Task: estimate the PBE result for Ge3B4O8Te4 [P1].
Answer: formation enthalpy -1.48 eV/atom

Task: estimate the r2SCAN result for SmPdTl [P-62m] (remark: 4f moments left out).
Answer: total magnetic moment per atom 0.00 μ_B/atom